With DFT (PBEsol), we obtain for TiRu<sub>3</sub>Nb<sub>2</sub> in P-3m1 a formation energy of -0.4 eV per atom.

With hybrid DFT (HSE06), we obtain for thallium bismuth disulfide in R-3m a calculated direct band gap of 0.674 eV. Experiment gives TlBiS2 (R-3m) a band gap of 0.4 eV.

With DFT (PBEsol), we obtain for CoCuGa<sub>2</sub> in Fm-3m a ρ of 8.922 g cm⁻³, an average nearest-neighbor distance of 2.511 Å, a cell length a of 5.799 Å and a ⟨d⟩ from the Ga site to its 8 NNs of 2.511 Å.

Calculations on GaBPSb in P3m1 (-1.5% uniaxial strain along [0001]) with DFT (PBEsol) yield a bulk modulus B of 97 GPa.

Calculations on fluorite-type strontium dichloride with rSCAN yield a calculated E<sub>g</sub> of 5.9 eV. Experimentally, SrCl2 (Fm-3m) has a band gap of 7.5 eV.

With DFT (r2SCAN), we obtain for Y<sub>2</sub>ZnCu in Fm-3m (remark: doubtful: it includes the strain energy of another functional's geometry) a mixing enthalpy with respect to Pm-3m YZn and Pm-3m YCu of 10.25 meV/atom.

Calculations on B2 RuGa in Pm-3m (+2% biaxial strain in the (110) plane) with DFT (PBEsol) yield a ρ of 10.37 g cm⁻³, an average nearest-neighbor distance of 2.579 Å, a min. Ga–1NN distance of 2.579 Å, a maximum first-shell bond length around gallium of 2.641 Å and a (110) out-of-plane strain of -1.580 %.

Calculations on caesium silver bismuth bromide double perovskite with DFT (r2SCAN) yield a V/N of 36 Å³ per atom.

Calculations on La2AsP in P4/mmm with PET-OMAD-S (machine-learned potential) yield a shear modulus (VRH average) of 16.16 GPa, a VRH Young's modulus of 45.28 GPa, a highest Γ-point phonon frequency of the simulation cell of 147.0 1/cm, a mixing enthalpy with respect to Fm-3m LaP and Fm-3m LaAs of 3.711 meV/atom, a Poisson's ratio (Hill) of 0.401 and a longitudinal sound velocity v<sub>l</sub> (polycrystalline) of 4.149 km/s.

Calculations on TaNb in Pm-3m with DFT (PBEsol) yield a ρ of 12.93 g cm⁻³, an average nearest-neighbor distance of 2.837 Å, an average distance from Nb to its 8 nearest neighbors of 2.837 Å and an average distance from Ta to its 8 nearest neighbors of 2.837 Å.

With DFT (PBEsol), we obtain for tungsten mononitride in P6<sub>3</sub>/mmc a wavenumber of the lowest-lying optical phonon at the Brillouin zone centre (negative if imaginary) of 57.67 1/cm.

With DFT (PBEsol), we obtain for RhPtAgAl<sub>3</sub> in P4mm (on the lattice of RhPtNiAl3) an average nearest-neighbor distance of 2.544 Å and a ⟨d⟩ from the Ag site to its 8 NNs of 2.641 Å.